- low quartz (silicon dioxide), gallium–carbon complex (Ga(Si)–C(Si)), charge 0, spin 1/2, about C1 symmetry, nucleus: O with 1 Si at 1.66 Å, with the most spin: hybrid DFT (HSE06) smallest-magnitude principal value of the ¹⁷O hyperfine tensor 96.5 MHz, principal component of A(¹⁷O) with the second-largest magnitude 98.2 MHz, ¹⁷O A-tensor eigenvalue of largest magnitude -308 MHz, core-polarization contribution to the ¹⁷O isotropic hyperfine coupling constant 113 MHz
- monoclinic hafnia, substitutional lithium on the hafnium site, charge -2, spin 1/2, about C1 symmetry, nucleus: O with 3 Hf at 2.03 to 2.16 Å, 2.8 Å from the atom with the most spin: hybrid DFT (HSE06) (remark: this charge is never the stable one) smallest-magnitude principal value of the ¹⁷O hyperfine tensor -0.24 MHz, principal component of A(¹⁷O) with the second-largest magnitude -0.59 MHz, ¹⁷O A-tensor eigenvalue of largest magnitude -19.9 MHz, core-polarization contribution to the ¹⁷O isotropic hyperfine coupling constant 5.32 MHz